Calculated properties

Q: What does HSE06 give for MoBaSbO6 (11-20) [P312, trigonal] (slab thickness = 8.1 Å)?
A: The WF is 7.43 eV.

Task: estimate the r²SCAN+SOC result for Ru7Nb6 (10-11) [R-3m, rhombohedral] (slab thickness = 13.1 Å).
Answer: WF 4.06 eV

Task: estimate the HSE06 result for a (010) surface slab of AgAu5Sc6 (parent-cubic {110} orientation, thickness of about 7 Å, with replacement of the outermost gold by lithium).
Answer: WF 3.69 eV

Q: What does TM give for Al3Ni2Pt (10-10) [P-3m1, trigonal] (slab thickness = 10.8 Å)?
A: The WF is 4.62 eV.